ordered CaAuIn0.5Ga1.5 in Cm, No. 8
functional: r2SCAN
elastic stiffness constant C44: 57.5 GPa
elastic stiffness constant C55: 45.3 GPa
elastic stiffness constant C66: 33.4 GPa
elastic stiffness constant C15: -0.1 GPa
elastic stiffness constant C25: 2.5 GPa
elastic stiffness constant C35: 5.2 GPa

C34H44 in P-1, No. 2
functional: r²SCAN+rVV10
elastic stiffness constant C44: 3.8 GPa
elastic stiffness constant C55: 3.1 GPa
elastic stiffness constant C66: 11.5 GPa
elastic stiffness constant C14: 1.7 GPa
elastic stiffness constant C15: 0.9 GPa
elastic stiffness constant C16: 5.8 GPa

Cs2KPaSe4 in P2/m, No. 10
functional: r²SCAN+rVV10
elastic stiffness constant C46: 4.9 GPa

ordered La2In0.5Al0.5 in C2/m, No. 12
functional: r2SCAN
elastic stiffness constant C46: -1.2 GPa

Ag4(SO4)Te in P213, No. 198
functional: r2SCAN
elastic stiffness constant C11: 67.2 GPa
elastic stiffness constant C12: 32.1 GPa
elastic stiffness constant C44: 15.0 GPa

Nb2RhS6 in C2/m, No. 12
functional: r²SCAN+rVV10
elastic stiffness constant C44: 39.4 GPa
elastic stiffness constant C55: 17.8 GPa
elastic stiffness constant C66: 12.2 GPa
elastic stiffness constant C15: 4.0 GPa
elastic stiffness constant C25: 4.1 GPa
elastic stiffness constant C35: 20.4 GPa

Zr3InN in C2/m, No. 12
functional: r2SCAN
elastic stiffness constant C11: 240 GPa
elastic stiffness constant C12: 77.7 GPa
elastic stiffness constant C13: 62.5 GPa
elastic stiffness constant C22: 241 GPa
elastic stiffness constant C23: 117 GPa
elastic stiffness constant C33: 176 GPa

Ag2HgGeTeSe3 in Cm
functional: r²SCAN+rVV10
elastic stiffness constant C46: -0.3 GPa

C8H8ClCuN2 in P-1, No. 2
functional: r²SCAN+rVV10
elastic stiffness constant C44: 4.9 GPa
elastic stiffness constant C55: 3.1 GPa
elastic stiffness constant C66: 6.5 GPa
elastic stiffness constant C14: 0.9 GPa
elastic stiffness constant C15: -1.3 GPa
elastic stiffness constant C16: -0.2 GPa

Ba2Sr3InGa5 in P-6m2, No. 187
functional: r2SCAN
elastic stiffness constant C11: 55.5 GPa
elastic stiffness constant C12: 20.3 GPa
elastic stiffness constant C13: 23.7 GPa
elastic stiffness constant C33: 56.9 GPa
elastic stiffness constant C44: 19.9 GPa

GaCrS3 in C2/c
functional: r2SCAN
elastic stiffness constant C11: 136 GPa
elastic stiffness constant C12: 52.1 GPa
elastic stiffness constant C13: 50.4 GPa
elastic stiffness constant C22: 153 GPa
elastic stiffness constant C23: 56.1 GPa
elastic stiffness constant C33: 156 GPa

GeTe2 in C2/c, No. 15
functional: r²SCAN+rVV10
remark: elastically unstable
elastic stiffness constant C46: 7.5 GPa

Sc6Rh5Au in Cmmm, No. 65
functional: r2SCAN
elastic stiffness constant C44: 53.9 GPa
elastic stiffness constant C55: 53.3 GPa
elastic stiffness constant C66: 21.2 GPa

Sc3TaRh4 in P4/mmm
functional: r2SCAN
elastic stiffness constant C11: 212 GPa
elastic stiffness constant C12: 91.4 GPa
elastic stiffness constant C13: 119 GPa
elastic stiffness constant C33: 197 GPa
elastic stiffness constant C44: 60.2 GPa
elastic stiffness constant C66: 51.9 GPa

Ta3W2Fe in P4/mmm
functional: r2SCAN
elastic stiffness constant C11: 376 GPa
elastic stiffness constant C12: 168 GPa
elastic stiffness constant C13: 162 GPa
elastic stiffness constant C33: 397 GPa
elastic stiffness constant C44: 75.6 GPa
elastic stiffness constant C66: 75.3 GPa

Mg6AuSn in P4/mmm, No. 123
functional: r2SCAN
elastic stiffness constant C11: 87.9 GPa
elastic stiffness constant C12: 34.3 GPa
elastic stiffness constant C13: 40.5 GPa
elastic stiffness constant C33: 86.0 GPa
elastic stiffness constant C44: 28.2 GPa
elastic stiffness constant C66: 29.9 GPa